With PBEsol, we obtain for substitutional P (on Si) at the (131) twin interface in Strukturbericht C54 TiSi2 (areal solute density 1.37 atoms/nm², lattice parameters ordered a < b < c) (remark: not checked against measurements) a segregation energy relative to the equivalent site in bulk TiSi2 (negative if bound), most stable site of -0.08 eV.